DFT results

formula & space group & case & theory & result & experiment \\
\hline
BaAlSiH & P3m1, #156 & - & LDA & hole effective mass (harmonic mean over directions) 1.522 mₑ & - \\
NbMoN & P3m1, #156 & - & PBEsol & ρ$_{0λ}$ averaged over transport directions 7.001 10⁻¹⁶ Ω m²; in-plane ρ$_0$ × λ (⊥ c) 7.460 10⁻¹⁶ Ω m²; ρ$_{0λ}$ along c 6.233 10⁻¹⁶ Ω m²; polycrystalline Poisson's ratio ν (Hill average) 0.330; isotropic aggregate V$_P$ 6.601 km s⁻¹; transverse elastic wave velocity in the polycrystal 3.325 km s⁻¹ & - \\
Ni3Si & Pm-3m & -2.4% uniaxial strain along [110], other dimensions held & LDA & average v$_F$ 1.730 10⁵ m/s & - \\
β-Si$_3$N$_4$ & - & started as P63 & PBEsol & mass density 3.177 g/cc; mean NN distance 1.737 Å; lattice constant a 7.627 Å; cell parameter along the c axis 2.911 Å; shortest Si–X distance (X any atom) 1.734 Å & density 3.2 g/cm³ (β, whisker), a = 7.608, c = 2.911 Å (hexagonal, 298 K, hexagonal form with the shorter c axis) \\